Formula; Space group; Case; Method; Remark; Result
TiVO₄; Cmmm; biaxially strained by +0.75% in the (100) plane; PBE; -; "longest O bond length in the first coordination shell 2.040 Å; ε_zz (z normal to the (100) plane) -0.268 %"
HfTiO4; Pmmm; +1.5% uniaxial strain along [010]; r²SCAN; -; "longest O bond length in the first coordination shell 2.115 Å; mean transverse normal strain -0.188 %"
HfSnO₄; Cmmm; under uniaxial strain of +2.4% in the [100] direction; PBEsol; doubtful; longest O bond length in the first coordination shell 2.124 Å
α-Sn₂P₂O₇; -; biaxially strained by -0.5% in the (001) plane; PBEsol; -; "longest O bond length in the first coordination shell 1.590 Å; ε_zz (z normal to the (001) plane) 0.159 %"
TaNbO5; Pmn21; +1% uniaxial strain along [001]; PBE; -; "longest O bond length in the first coordination shell 2.275 Å; mean transverse normal strain -0.338 %"
Ta₃SbO₁₀; Pmm2; under uniaxial strain of +2.4% in the [001] direction; PBEsol; -; "longest O bond length in the first coordination shell 2.273 Å; mean transverse normal strain -0.661 %"
HfGeO4; Cmmm; -1% biaxial strain in the (001) plane; LDA; -; "longest O bond length in the first coordination shell 2.052 Å; ε_zz (z normal to the (001) plane) 0.685 %"
clinoenstatite-type MgGeO₃; -; under uniaxial strain of +1.5% in the [001] direction; PBE; -; "longest O bond length in the first coordination shell 1.841 Å; mean transverse normal strain -0.341 %"
TiSiO₄; Cmmm; biaxially strained by +1.6% in the (010) plane; PBE; -; "longest O bond length in the first coordination shell 2.018 Å; ε_zz (z normal to the (010) plane) -0.274 %"
Bi2WO6; Cmce; -1% uniaxial strain along [001]; PBEsol; -; "longest O bond length in the first coordination shell 2.361 Å; mean transverse normal strain 0.419 %"
PbHfO2S; Pmm2; at 4 GPa; PBEsol; -; "longest O bond length in the first coordination shell 2.030 Å; ΔV/V_0 -2.961 %"
BaPbZr₂O₆; Pmm2; under uniaxial strain of -2.4% in the [100] direction; PBE; -; "longest O bond length in the first coordination shell 2.300 Å; mean transverse normal strain 0.779 %"